## monoclinic diarsenic trioxide (C2), isolated sheet, 2L
DFT-LDA results
theoretical smallest direct gap: 4.044 eV
experiment: bulk As2O3 (monoclinic, P21/c): band gap = 4.0 eV

## orthorhombic Co2Pt2Cu (010) surface (Imm2), 5.4 Å thick film
r²SCAN results
magnetic moment: 0.96 μB/atom

## orthorhombic Sr2Cu3O5 (Cmmm), C dopant on an O site (CO) (site 1 of 3), C doping level: 20%
PBEsol+DMFT results
largest lasting moment of a d shell in the paramagnet: 0.252 μB
largest instantaneous moment of a d shell: 0.855 μB

## hexagonal ordered LaAs0.5Sb0.5 (P6_3/mmc)
GGA-PBEsol results
density of states within about 0.2 eV of the Fermi level: 0.212 states/eV per atom
shear modulus (Hill average): 32.10 GPa
Young's modulus (Hill average): 82.28 GPa
elastic constant C11: 92.61 GPa
elastic constant C12: 42.86 GPa
elastic constant C13: 46.99 GPa

## tetragonal MgCe2Si2 (P4/mbm), Ca dopant on a Mg site (CaMg), 1 out of 6
SevenNet-l3i5 (machine-learned potential) results
substitution energy: 0.41 eV

## cubic Ni4CuIn (F-43m), neutral H interstitial defect (H_i), pure-element reservoirs, 24-atom supercell
optB88-vdW results
remark: not the ground state; doubtful: it includes the strain energy of another functional's geometry
formation energy: 0.31 eV

## triclinic Ga7CuTe9 (P1), dopant pair: middle
BEEF-vdW results
remark: doubtful: it includes the strain energy of another functional's geometry
interaction energy of the pair (negative for attraction): -2.330 eV

## hexagonal WNi2 (P6/mmm), neutral C interstitial defect (C_i), 36-site supercell, μ_Ni at the Ni-rich limit
r²SCAN results
formation energy: 0.37 eV

## orthorhombic MnAg6Pt2 (Immm)
r²SCAN results
remark: doubtful: it includes the strain energy of another functional's geometry
energy of mixing from MnPt8 and MnAg8 in the I4/mmm structure: -15.12 meV/atom

## zincblende beryllia (110) surface, 13.4 Å thick film
HSE results
ionization potential: 8.39 eV

## trigonal AlNbCN (P3m1)
HSEsol results
density of states within about 0.4 eV of the Fermi level: 0.121 states/eV per atom

## tetragonal AgCd2GaSe4 (100) surface (I-42m), 6.0 Å thick film
HSE results
surface energy: 0.50 J/m2